Calculated properties

vdW-DF2 run on BaSr3Au4Pb4 (C2/m), on the lattice of BaSr3Au4Sn4 finished: calculated bandgap energy = 0.00 eV